Computed values

* intermetallic SrCu3 (R-3m, No. 166): DFT (PBEsol) density of states within about 0.2 eV of the Fermi energy 0.404 states/eV per atom, average Fermi velocity 6.448 10⁵ m/s